Simulation summary

With r²SCAN with HSE06 band edges, we obtain for a missing lithium atom (V_Li) in Li7NbO6 (#146) (site 9b at 0.02 0.73 0.56) (remark: further charges may be stable; The perfect crystal gains by a distortion that a defect or a carrier set off in another calculation, so it is probably unstable at 0 K, and these numbers are for the undistorted form) a transition level above valence band (0/-1) of 1.39 eV and a transition level below conduction band (0/-1) of 3.97 eV.